Simulation summary

In<sub>2</sub>GaP<sub>2</sub>As (I-4m2) / PET-MAD-S 1.6+D3(BJ) (machine-learned potential) / mean phonon thermal conductivity κ<sub>ph</sub> at a temperature of 300 K: 22.30 W m-1 K-1 / in-plane (⊥ c) lattice thermal conductivity at room temperature: 25.41 W m-1 K-1 / average κ<sub>L</sub> at room temperature (isotopically pure): 22.50 W m-1 K-1
tetragonal lanthanum vanadate / PET-MAD-S 1.6 (machine-learned potential) / mean phonon thermal conductivity κ<sub>ph</sub> at a temperature of 300 K: 6.810 W m-1 K-1 / in-plane (⊥ c) lattice thermal conductivity at room temperature: 5.503 W m-1 K-1 / lattice thermal conductivity in the c direction at room temperature: 9.422 W m-1 K-1 / average κ<sub>L</sub> at room temperature (isotopically pure): 6.815 W m-1 K-1
GeSi<sub>3</sub> (P-4m2), -0.75% biaxial strain parallel to (001) / PET-OMAD-S (machine-learned potential) / mean phonon thermal conductivity κ<sub>ph</sub> at a temperature of 300 K: 66.52 W m-1 K-1 / in-plane (⊥ c) lattice thermal conductivity at room temperature: 68.75 W m-1 K-1 / lattice thermal conductivity in the c direction at room temperature: 62.05 W m-1 K-1 / average κ<sub>L</sub> at room temperature (isotopically pure): 73.39 W m-1 K-1 [measured: Si0.75Ge0.25 (alloy, amorphous): thermal conductivity 0.76 W/(m K) (298 K, cross-plane, sputtered film), thermal conductivity 0.76 W/(m K) (film, differential 3-omega)]
LaAgZnAs<sub>2</sub> (P3m1) / PET-MAD-S 1.6 (machine-learned potential) / mean phonon thermal conductivity κ<sub>ph</sub> at a temperature of 300 K: 1.530 W m-1 K-1 / in-plane (⊥ c) lattice thermal conductivity at room temperature: 1.809 W m-1 K-1 / lattice thermal conductivity in the c direction at room temperature: 0.973 W m-1 K-1 / average κ<sub>L</sub> at room temperature (isotopically pure): 1.532 W m-1 K-1
La<sub>4</sub>O<sub>4</sub>TeS (Cmmm) / r²SCAN / mean phonon thermal conductivity κ<sub>ph</sub> at a temperature of 300 K: 2.753 W m-1 K-1 / average κ<sub>L</sub> at room temperature (isotopically pure): 2.760 W m-1 K-1
B<sub>4</sub>P<sub>2</sub>AsSb (Amm2), under an applied pressure of 2.5 GPa / PET-OMat-S (machine-learned potential) / mean phonon thermal conductivity κ<sub>ph</sub> at a temperature of 300 K: 190.7 W m-1 K-1 / average κ<sub>L</sub> at room temperature (isotopically pure): 222.8 W m-1 K-1
rhombohedral germanium telluride / PET-OMAD-S (machine-learned potential) / mean phonon thermal conductivity κ<sub>ph</sub> at a temperature of 300 K: 5.888 W m-1 K-1 / in-plane (⊥ c) lattice thermal conductivity at room temperature: 5.977 W m-1 K-1 / lattice thermal conductivity in the c direction at room temperature: 5.708 W m-1 K-1 / average κ<sub>L</sub> at room temperature (isotopically pure): 6.038 W m-1 K-1 [measured: thermal conductivity 5.9 W/(m K), thermal conductivity 3.37 W/(m K) (rhombohedral, polycrystal, 7.8e+20 carriers per cm³, 298 K, lattice part), thermal conductivity 7 W/(m K) (300 K)]
GaAl<sub>3</sub>N<sub>4</sub> (P-4m2) / r²SCAN / mean phonon thermal conductivity κ<sub>ph</sub> at a temperature of 300 K: 126.9 W m-1 K-1 / in-plane (⊥ c) lattice thermal conductivity at room temperature: 151.8 W m-1 K-1 / lattice thermal conductivity in the c direction at room temperature: 76.94 W m-1 K-1 / average κ<sub>L</sub> at room temperature (isotopically pure): 131.8 W m-1 K-1
matlockite-type SrFBr (P4/nmm) / PET-OMAD-S (machine-learned potential) / mean phonon thermal conductivity κ<sub>ph</sub> at a temperature of 300 K: 2.380 W m-1 K-1 / in-plane (⊥ c) lattice thermal conductivity at room temperature: 2.809 W m-1 K-1 / lattice thermal conductivity in the c direction at room temperature: 1.522 W m-1 K-1 / average κ<sub>L</sub> at room temperature (isotopically pure): 2.391 W m-1 K-1
InGa<sub>3</sub>PBi<sub>3</sub> (Amm2) / r²SCAN (remark: doubtful; metallic, and in good metals electrons carry most of the heat; the lattice part leaves out scattering by electrons, so may be too high) / mean phonon thermal conductivity κ<sub>ph</sub> at a temperature of 300 K: 1.595 W m-1 K-1 / average κ<sub>L</sub> at room temperature (isotopically pure): 1.599 W m-1 K-1
CdZn<sub>3</sub>S<sub>2</sub>Te<sub>2</sub> (R3m) / GGA-PBEsol (remark: doubtful) / mean phonon thermal conductivity κ<sub>ph</sub> at a temperature of 300 K: 2.154 W m-1 K-1 / lattice thermal conductivity in the c direction at room temperature: 1.181 W m-1 K-1
AlN (aluminum nitride) (R3m) / PET-OMat-S+D3(BJ) (machine-learned potential) / mean phonon thermal conductivity κ<sub>ph</sub> at a temperature of 300 K: 224.1 W m-1 K-1 / in-plane (⊥ c) lattice thermal conductivity at room temperature: 247.7 W m-1 K-1 / lattice thermal conductivity in the c direction at room temperature: 176.8 W m-1 K-1 / average κ<sub>L</sub> at room temperature (isotopically pure): 224.3 W m-1 K-1 [measured: AlN (P63mc): thermal conductivity 180 W/(m K) (substrate ceramic), thermal conductivity 285 W/(m K) (300 K); AlN (wurtzite, P63mc): thermal conductivity 180 W/(m K) (ceramic)]